DFT results

Task: estimate the LAK result for anyuiite (AuPb2) (crystal structure from r2SCAN).
Answer: ρλ along the a axis at constant λ 14.1 ×10⁻¹⁶ Ω m², (ρ₀λ)_c, constant mean free path 16.9 ×10⁻¹⁶ Ω m² and ρλ product (constant mean free path, from the direction-averaged conductivity) 14.9 ×10⁻¹⁶ Ω m²

Q: What does rev-vdW-DF2 give for SiF4 adsorbed on Mo(110)?
A: The longest F–Si bond in the adsorbed species is 1.58 Å.

Q: What does ωB97X-D3(BJ) give for gaseous Cu(allyl)2⁺ (singlet, cation of: bis(allyl)copper)?
A: The vibrational zero-point energy is 3.889 eV.

Q: What does RPBE//rev-vdW-DF2 give for the Langmuir–Hinshelwood step cyclo[C(C(C)(CH3))CCHC(CH3)(O)CHCH](a) + O(a) → cyclo[C(C(C)(CH2))CCHC(CH3)(O)CHCH](a) + OH(a) over Ru(10-11) (remark: not checked against measurements)?
A: The ΔrE for separately adsorbed species is 0.65 eV.